First-principles data

At the transition-state theory on ωB97M-V//r2SCAN+rVV10 level, SiH4 adsorbed on SiOCH model surface of methylated a-SiO2 (2.8 Si-CH3/nm², 1.4 OH/nm²) (A = 1.45 nm² per cell) (remark: not checked against measurements; one patch of a glass that a learned potential made; the slab may have a lower form) shows a Arrhenius activation energy of molecular desorption (250 °C) of 0.21 eV, a log10 of the rate constant of molecular desorption in s⁻¹ (150 °C) of 11.3, a log10 of the rate constant of molecular desorption in s⁻¹ (250 °C) of 11.8, a log10 of the rate constant of molecular desorption in s⁻¹ (350 °C) of 12.1 and a log10 of the rate constant of molecular desorption in s⁻¹ (450 °C) of 12.3. According to transition-state theory on optB88-vdW//r2SCAN+rVV10, tetrakis(dimethylamido)hafnium adsorbed on a full inhibitor layer of methanesulfonic acid (bound by MeSO3H → CH3SO3* + ½ H2; 5.7 per nm²), less one molecule per cell, on clean (0001) surface of ruthenium (A = 1.57 nm² per cell) (remark: not checked against measurements; the inhibitors move aside, over an unknown barrier; with estimated vibrations) has a Arrhenius activation energy of molecular desorption (250 °C) of 1.65 eV, a log10 of the rate constant of molecular desorption in s⁻¹ (150 °C) of 3.9, a log10 of the rate constant of molecular desorption in s⁻¹ (250 °C) of 7.7 and a log10 of the rate constant of molecular desorption in s⁻¹ (350 °C) of 10.2. At the transition-state theory on optB88-vdW//r2SCAN+rVV10 level, MoCl5 adsorbed on a full inhibitor layer of acetic acid (bound by AcOH → C2H3O2* + ½ H2; 7.4 per nm²) on clean (110) surface of tungsten (A = 1.48 nm² per cell) (remark: not checked against measurements; each molecule is taken to wait as the bound ion; the adsorbed precursor is ionized, so this holds only at about one per cell; with estimated vibrations) shows a Arrhenius activation energy of molecular desorption (400 °C) of 1.53 eV, a log10 of the rate constant of molecular desorption in s⁻¹ (250 °C) of 2.0, a log10 of the rate constant of molecular desorption in s⁻¹ (400 °C) of 5.4 and a log10 of the rate constant of molecular desorption in s⁻¹ (550 °C) of 7.4. At the transition-state theory on optB88-vdW//r2SCAN+rVV10 level, bis(ethylcyclopentadienyl)ruthenium adsorbed on a full inhibitor layer of HCOOH (bound by HCOOH + NH2* → CHO2* + NH3; 4.3 per nm²), less one molecule per cell, on amorphous Si3N4 surface with 4.3 NH2 nm⁻² and 4.3 NH nm⁻² (A = 1.16 nm² per cell) (remark: not checked against measurements; crowded by its periodic images; one patch of a glass that a learned potential made; the slab has a lower form; with estimated vibrations) shows a Arrhenius activation energy of molecular desorption (250 °C) of 1.15 eV, a log10 of the rate constant of molecular desorption in s⁻¹ (150 °C) of 4.5, a log10 of the rate constant of molecular desorption in s⁻¹ (250 °C) of 7.1 and a log10 of the rate constant of molecular desorption in s⁻¹ (350 °C) of 8.9. At the transition-state theory on r2SCAN+rVV10 level, HfCl4 adsorbed on amorphous Al2O3 film surface with an areal OH density of 7.2/nm² (A = 1.11 nm² per cell) (remark: not checked against measurements; includes a surface proton's move; one patch of a glass that a learned potential made; the slab has a lower form) shows a Arrhenius activation energy of molecular desorption (250 °C) of 2.46 eV, a log10 of the prefactor of molecular desorption in s⁻¹ (250 °C) of 18.3, a log10 of the rate constant of molecular desorption in s⁻¹ (150 °C) of -11.1, a log10 of the rate constant of molecular desorption in s⁻¹ (250 °C) of -5.4, a log10 of the rate constant of molecular desorption in s⁻¹ (350 °C) of -1.6 and a log10 of the rate constant of molecular desorption in s⁻¹ (450 °C) of 1.1.